First-principles data

With transition-state theory on HSE06-D3(BJ)//r2SCAN+rVV10, we obtain for the reaction PH3(g) + H* → PH2* + H2(g) (exchange with a surface group; the two bonds swap partners) at a surface Si atom that is rebonded to a step on Si(001)-(2×1)-H surface with SB steps (rebonded) (A = 4.73 nm² per surface cell) (remark: not checked against measurements) a log10 of the rate of crossing the barrier in s⁻¹ (from the gas at 1 Torr, per free site, 400 °C) of -10.8, a log10 of the rate of crossing the barrier in s⁻¹ (from the gas at 1 Torr, per free site, 600 °C) of -7.6, a log10 of the rate of crossing the barrier in s⁻¹ (from the gas at 1 Torr, per free site, 800 °C) of -5.5, a log10 of the rate of crossing the barrier in s⁻¹ (from the gas at 1 Torr, per free site, 1000 °C) of -4.0, a log10 of the rate constant of crossing the barrier in s⁻¹ (from the adsorbed state, 400 °C) of -3.7 and a log10 of the rate constant of crossing the barrier in s⁻¹ (from the adsorbed state, 600 °C) of -0.1. Calculations on the reaction O-SiPh(OMe)2* + H2O → O-SiPh(OH)(OMe)* + MeOH (co-reactant's ligand exchange; following O-H* + SiPh(OMe)3 → O-SiPh(OMe)2* + MeOH; the grafted Si is bonded to one O of the surface) on amorphous SiO2 with 4.1 OH per nm² (1.45 nm² cell) with transition-state theory on RPBE//r2SCAN+rVV10 (remark: r2SCAN+rVV10 missed its lab check on barriers; a higher saddle may lie on the way; one patch of a glass that a learned potential made) yield a log10 of the rate of crossing the barrier in s⁻¹ (from the gas at 1 Torr, per free site, 100 °C) of -19.4, a log10 of the rate of crossing the barrier in s⁻¹ (from the gas at 1 Torr, per free site, 200 °C) of -15.1, a log10 of the rate of crossing the barrier in s⁻¹ (from the gas at 1 Torr, per free site, 300 °C) of -12.4 and a log10 of the rate of crossing the barrier in s⁻¹ (from the gas at 1 Torr, per free site, 400 °C) of -10.4.